Calculated properties

crystal, system, method, remark, isotropic part of the ¹¹⁵In hyperfine interaction [MHz], b(¹¹⁵In) (A∥ = a + 2b) [MHz]
c-indium sesquioxide, "defect pair of fluorine replacing oxygen and zinc replacing indium, charge +1, spin 1/2, on the In site with 6 O at a mean 2.19 Å, about C1 symmetry, nucleus: In with 6 O at 2.12 to 2.38 Å, 2.38 Å from the atom with the most spin", PBEsol on HSE06 geometries, the isotropic part lacks core polarization, -87.7, 1.51